Simulation summary

Q: What does MACE-MPA-0 (machine-learned potential) give for Cu3AlPt2TaTi (Pmm2)?
A: The formation energy per atom is -0.4 eV per atom.